Simulation summary

Formula  Space group  Case  Method  Remark  Engineering shear strain γm corresponding to the stress maximum [%]
cubic FeAl  #221  under (110)[001] shear, all other stress components relaxed  r²SCAN  not checked against measurements; a lower, probably false magnetic state was set aside; run without spin, though a magnetic state lies lower at the highest stress; in r2SCAN an instability sets in before the peak  28
hexagonal Si  #194  hexagonal-diamond structure, in shear on (10-10) along [-12-10], other stresses relaxed  PBEsol  not checked against measurements  21
W5Si3  I4/mcm  W5Si3-type structure, in shear on (010) along [001], other stresses relaxed  RPBE  not checked against measurements  22.8
cubic BeSe  #216  under (111)[11-2] shear, all other stress components relaxed  r²SCAN  not checked against measurements; another distortion may set in much earlier  43.8